DFT results

Ti at the Σ3 (111)[1-10] STGB in bcc Mo, substitutional at Mo site, 5.82 solute atoms/nm²
functional: r²SCAN + Landauer transport
remark: this method missed its lab check on pure metals' clean boundaries; the solute hardly binds there; the solute's site lies off the boundary plane; the functionals differ widely on the added resistance; may not be converged
increase in resistance-area product over the clean boundary: 0.122 fΩ m²
RA product: 0.909 fΩ m²
average electron reflection coefficient: 52.4 %
area-normalized Landauer conductance: 0.5766 ×10¹⁵ S/m²

interstitial nitrogen impurity in an asymmetric Σ75 coincidence boundary of fcc copper, (3 -4 0)/(2 -11 10), 52.2°, stability rank 1 (of 90 sites, from the most stable down) by ML interatomic potential, 1.04 solute atoms per nm² of area
functional: r²SCAN + Landauer transport
remark: this method missed its lab check on pure metals' clean boundaries
increase in resistance-area product over the clean boundary: 0.106 fΩ m²
RA product: 0.301 fΩ m²
average electron reflection coefficient: 26.0 %
area-normalized Landauer conductance: 0.8638 ×10¹⁵ S/m²